Computed values

Within HSE06 at r2SCAN's lattice, a lanthanum–silicon defect pair (La_Zr–Si_Zr) in monoclinic O₂Zr (charge -1, C1 symmetry, local vibrational mode: the highest of 3, mainly a stretch of O-Si) (remark: its lab check passed, but had no case like this) is found to have a harmonic vibrational wavenumber of 958 1/cm. An aluminum–indium defect pair (Al_Zn–In_Zn) in zinc-blende SeZn (F4̄3m, cubic) (charge 0, Cs symmetry, local vibrational mode: the 3rd highest of 3) was studied in PBEsol at r2SCAN's lattice, where its harmonic vibrational frequency (64-site supercell, single k-point) equals 268 1/cm.